DFT results

## NiPtFe2Si4 (Amm2, no. 38)
GGA-PBEsol results
magnetic moment per atom: 0.28 μ_B/atom

## C16F8I2 (P2_1/c, no. 14), at 2 GPa
DD-r2SCANH results
calculated bandgap energy: 3.68 eV

## Na5CuO2Te (P4/mmm), +2.4% shear strain between [100] and [001]
DD-r2SCANH results
calculated bandgap energy: 3.65 eV

## Bi2S2Se (Pnnm)
PBE0-1/3 results
calculated bandgap energy: 2.18 eV